Computed values

orthorhombic K₂CuTaSe₄ (space group Fddd) by r2SCAN -> net magnetization 0.0 μB/atom